[PBEsol ΔSCF on r2SCAN+rVV10 geometries] clean W(110) surface, surface W atom (bonded to H and 10 W, and to S of the adsorbate; 0.1 Å above the adsorbate-free surface's top heavy atom) beside reacted MeSH (split into CH3S (on W) and H (on W)), coverage 0.88 × 10¹⁴ cm⁻² (remark: its lab check passed, but had no case like this; other products may be lower): W 4f7/2 XPS peak position on a Fermi-referenced binding-energy scale calibrated with one measured line = 31.33 eV, tungsten 4f7/2 core-electron binding energy shift (ΔCEBE) from the same level in the substrate = -0.06 eV